First-principles data

We ran r2SCAN meta-GGA on a neutral missing Au atom (next to 3 Au, 2 Mg and 7 Pd) in Au5 Mg2 Pd5 (space group C2/m) (36-atom cell) and found that its mean outward displacement of first-shell atoms from the defect site is -0.043 Å and its maximum atomic displacement in the host lattice is 0.126 Å.

When a neutral Pt-on-Ga antisite defect in Ba1 Ga2 Pt2 (space group I4/mmm) (25-atom cell) is calculated with r2SCAN meta-GGA, the mean outward displacement of first-shell atoms from the defect site is 0.150 Å and the maximum atomic displacement in the host lattice is 0.153 Å.

When a neutral In-on-Y antisite in Y3PtAuAgIn3 (space group P3) (27-atom cell) is calculated with r2SCAN meta-GGA, the mean outward displacement of first-shell atoms from the defect site is -0.015 Å and the maximum atomic displacement in the host lattice is 0.096 Å.

We ran r2SCAN meta-GGA on a neutral Al-on-Si antisite defect in Al1 Co1 Si1 (space group F-43m) (24-atom cell) and found that its mean outward displacement of first-shell atoms from the defect site is 0.060 Å and its maximum atomic displacement in the host lattice is 0.060 Å.

We ran r2SCAN meta-GGA on a neutral missing O atom in Ca1 O4 Se1 (space group I4_1/a) (24-atom cell) and found that its mean outward displacement of first-shell atoms from the defect site is -0.115 Å and its maximum atomic displacement in the host lattice is 0.213 Å.

When a neutral missing P atom in B2 Nb4 P1 Sn1 (space group P-6m2) (32-atom cell) is calculated with r2SCAN meta-GGA, the mean outward displacement of first-shell atoms from the defect site is 0.024 Å and the maximum atomic displacement in the host lattice is 0.041 Å.

When a neutral missing Ti atom in Ti1 Zn4 Zr5 (space group P4/mmm) (40-atom cell) is calculated with r2SCAN meta-GGA (remark: doubtful: the result may have an error that comes from the set-up or the analysis), the mean outward displacement of first-shell atoms from the defect site is -0.074 Å.

We ran r2SCAN meta-GGA on a neutral Si-on-Cu antisite defect in Cu1 Rh1 Sc1 Si2 (space group I-4m2) (25-atom cell) and found that its mean outward displacement of first-shell atoms from the defect site is 0.086 Å and its maximum atomic displacement in the host lattice is 0.095 Å.

We ran r2SCAN meta-GGA on a neutral missing Nb atom in Mg4 N8 Nb3 Zr1 (space group R-3m) (32-atom cell) and found that its mean outward displacement of first-shell atoms from the defect site is 0.111 Å and its maximum atomic displacement in the host lattice is 0.301 Å.

When a neutral Sb-on-Ga antisite defect (site 4 of 4) in As3 Ga4 In4 Sb5 (space group P1) (32-atom cell) is calculated with r2SCAN meta-GGA, the mean outward displacement of first-shell atoms from the defect site is 0.264 Å and the maximum atomic displacement in the host lattice is 0.310 Å.

We ran r2SCAN meta-GGA on a neutral missing Sn atom in La1 Pt1 Sn1 (space group P31m) (27-atom cell) and found that its mean outward displacement of first-shell atoms from the defect site is 0.010 Å and its maximum atomic displacement in the host lattice is 0.221 Å.

We ran r2SCAN meta-GGA on a neutral Hg-on-Te antisite defect (site 1 of 6) in Cd5 Hg1 Mg2 Te8 (space group Cm) (32-atom cell) and found that its mean outward displacement of first-shell atoms from the defect site is -0.069 Å and its maximum atomic displacement in the host lattice is 1.206 Å.

We ran DFT (PBEsol) on a neutral missing Ti atom in Ce1 O6 Ti2 (space group P-31m) (27-atom cell) and found that its mean outward displacement of first-shell atoms from the defect site is 0.206 Å and its maximum atomic displacement in the host lattice is 0.425 Å.

When a neutral B vacancy in Hf3B2Bi (space group P63/mmc) (36-atom cell) is calculated with r2SCAN meta-GGA, the mean outward displacement of first-shell atoms from the defect site is 0.071 Å and the maximum atomic displacement in the host lattice is 0.079 Å.

We ran r2SCAN meta-GGA on a neutral La vacancy (site 5 of 5) in La14InSn (space group P4/mmm) (32-atom cell) and found that its mean outward displacement of first-shell atoms from the defect site is -0.086 Å and its maximum atomic displacement in the host lattice is 0.494 Å.

We ran r2SCAN meta-GGA on a neutral missing Al atom in Al1 Cu7 (space group Fm-3m) (32-atom cell) and found that its mean outward displacement of first-shell atoms from the defect site is -0.038 Å and its maximum atomic displacement in the host lattice is 0.038 Å.

We ran r2SCAN meta-GGA on a neutral missing Cd atom (site 1 of 3) in Cd3 Mg2 Se2 Te3 (space group Imm2) (30-atom cell) and found that its mean outward displacement of first-shell atoms from the defect site is -0.168 Å and its maximum atomic displacement in the host lattice is 0.239 Å.

We ran r2SCAN meta-GGA on a neutral Ti-on-Cr antisite defect in C5 Cr1 Ti3 Zr1 (space group R3m) (40-atom cell) and found that its mean outward displacement of first-shell atoms from the defect site is 0.050 Å and its maximum atomic displacement in the host lattice is 0.066 Å.

We ran r2SCAN meta-GGA on a neutral Pd-on-Cu antisite defect (site 1 of 2) in Cu3 Pd3 Sn2 (space group Pmm2) (32-atom cell) and found that its mean outward displacement of first-shell atoms from the defect site is 0.033 Å and its maximum atomic displacement in the host lattice is 0.091 Å.

We ran r2SCAN meta-GGA on a neutral Y vacancy in Y2HfPt3Si4 (space group P-4m2) (30-atom cell) and found that its mean outward displacement of first-shell atoms from the defect site is -0.003 Å and its maximum atomic displacement in the host lattice is 0.113 Å.

We ran r2SCAN meta-GGA on a neutral missing Pd atom in Br4 Pd1 Tl2 (space group P4/mmm) (28-atom cell) and found that its mean outward displacement of first-shell atoms from the defect site is 0.382 Å and its maximum atomic displacement in the host lattice is 0.382 Å.

When a neutral missing Mg atom (next to 10 Mg and 2 Ni) in Mg14 Ni1 Sn1 (space group P-6m2) (32-atom cell) is calculated with DFT (PBEsol), the mean outward displacement of first-shell atoms from the defect site is -0.138 Å and the maximum atomic displacement in the host lattice is 0.559 Å.

We ran r2SCAN meta-GGA on a neutral Te-on-Sr antisite (next to 2 Bi and 4 Te) in Sr4BiTe3 (space group Pm-3m) (32-atom cell) and found that its mean outward displacement of first-shell atoms from the defect site is -0.217 Å and its maximum atomic displacement in the host lattice is 0.250 Å.

We ran r2SCAN meta-GGA on a neutral Ba-on-In antisite in BaIn2S2Se2 (space group Cccm) (28-atom cell) and found that its mean outward displacement of first-shell atoms from the defect site is 0.324 Å and its maximum atomic displacement in the host lattice is 0.628 Å.

When a neutral missing Cu atom in Cu2 Se2 Sr1 (space group P-3m1) (45-atom cell) is calculated with r2SCAN meta-GGA, the mean outward displacement of first-shell atoms from the defect site is 0.031 Å and the maximum atomic displacement in the host lattice is 0.065 Å.

When a neutral Al-on-Mo antisite (next to 9 Al and 3 Co) in Mo2CoAl9 (space group P1) (36-atom cell) is calculated with r2SCAN meta-GGA, the mean outward displacement of first-shell atoms from the defect site is -0.027 Å and the maximum atomic displacement in the host lattice is 0.231 Å.

When a neutral Se-on-Te antisite (site 2 of 3) in Ta2Pt2Se5Te3 (space group P3m1) (36-atom cell) is calculated with r²SCAN+D3(BJ), the mean outward displacement of first-shell atoms from the defect site is -0.087 Å and the maximum atomic displacement in the host lattice is 0.090 Å.

We ran r2SCAN meta-GGA on a neutral missing Sb atom in Al4 As3 Sb1 (space group I2_12_12_1) (32-atom cell) and found that its mean outward displacement of first-shell atoms from the defect site is -0.318 Å and its maximum atomic displacement in the host lattice is 0.445 Å.

When a neutral missing Cu atom in Cu2 Pt9 Ti1 (space group P4/mmm) (48-atom cell) is calculated with r2SCAN meta-GGA, the mean outward displacement of first-shell atoms from the defect site is -0.024 Å and the maximum atomic displacement in the host lattice is 0.038 Å.

When a neutral Ga-on-Cr antisite defect in Cr1 Ga1 Rh6 (space group P4/mmm) (32-atom cell) is calculated with r2SCAN meta-GGA, the mean outward displacement of first-shell atoms from the defect site is 0.021 Å and the maximum atomic displacement in the host lattice is 0.023 Å.

We ran r2SCAN meta-GGA on a neutral Mo vacancy in MoPt2 (space group Cmcm) (36-atom cell) and found that its mean outward displacement of first-shell atoms from the defect site is -0.015 Å and its maximum atomic displacement in the host lattice is 0.058 Å.

When a neutral missing Sb atom (site 1 of 3) in As2 Ga7 P2 Sb3 (space group Cm) (42-atom cell) is calculated with r2SCAN meta-GGA, the mean outward displacement of first-shell atoms from the defect site is -0.412 Å and the maximum atomic displacement in the host lattice is 0.647 Å.